tetragonal BaNiPb$_{3}$ [#107], on the lattice of BaNiSn3; DFT-LDA; electronic density of states near the Fermi level (within about 0.2 eV) 0.343 states/eV per atom
FeCoNi3 [R3m], at 4 GPa; r2SCAN meta-GGA; electronic density of states near the Fermi level (within about 0.2 eV) 0.869 states/eV per atom; spin polarisation near the Fermi level -69.37 %; maximum atom-resolved spin moment 2.815 μ_B
cubic PdCu$_{4}$Ag [#216]; r2SCAN meta-GGA; electronic density of states near the Fermi level (within about 0.2 eV) 0.380 states/eV per atom
tetragonal Ca$_{2}$Pd$_{3}$AgGa$_{4}$ [#115], -0.5% biaxial strain in the (001) plane; r2SCAN meta-GGA; electronic density of states near the Fermi level (within about 0.2 eV) 0.487 states/eV per atom; mean in-plane normal stress in the tension-positive convention -0.251 GPa